Computed values

| compound | case | functional | remark | Rice-Wang embrittlement energy per solute atom, signed negative for embrittlers and positive for cohesion enhancers, solute at its lowest-energy site on either fracture surface [eV] |
|---|---|---|---|---|
| Mo (bcc) sigma-5 (210)[001] symmetric tilt boundary containing Ge | one solute atom per 0.89 nm² | RPBE | only its sign in r2SCAN was checked against measurements | -1.21 |